Simulation summary

* m-HfO<sub>2</sub>(-111) surface with mixed hydroxylation, 2.3 bridging and 2.3 terminal OH per nm², reaction O-H* + O-Zr(NMe2)3* → (O)2Zr(NMe2)2* + HNMe2 (later ligand exchange; following O-H* + Zr(NMe2)4 → O-Zr(NMe2)3* + HNMe2; the grafted Zr is bonded to two O of the surface), 1.31 nm² cell: RPBE//r2SCAN+rVV10 (remark: r2SCAN+rVV10 missed its lab check on barriers; other bonds change too; the path ends above the lowest product, and the step's own rise may be far lower) overall barrier (largest rise from any state to a later one, desorption included) 1.35 eV
* clean hexagonal La<sub>2</sub>O<sub>3</sub>(0001), surface O atom (bonded to 3 La, and to Si of the adsorbate; 0.5 Å above the adsorbate-free surface's top heavy atom) beside reacted SiH2I2 (split into H2ISi (on La and O) and I (on La)), coverage 0.83 per nm²: r2SCAN on r2SCAN+rVV10 geometries (remark: other products may be lower) Bader charge of O (ground state) -1.57 e
* amorphous oxide with a metal composition of In:Ga:Zn = 1:4:1, 102 O atoms, defect-free, quenched sample 8: r2SCAN meta-GGA (remark: not checked against measurements; a learned potential made the glass) mean initial-state O 1s binding-energy shift (of the 6 bonded to 1 In, 2 Ga and 1 Zn, relative to the mean of all) 0.23 eV, mean initial-state O 1s binding-energy shift (of the 10 bonded to 1 In, 1 Ga and 1 Zn, relative to the mean of all) -0.35 eV
* SiBr<sub>3</sub>Cl* → SiBr<sub>3</sub>* + Cl* elementary reaction on Si-terminated ZrSi<sub>2</sub> ((021) facet, axes c < a < b): RPBE//rev-vdW-DF2 (remark: DFT didn't follow the whole path) energy of the transition state relative to the gas-phase reactant 0.86 eV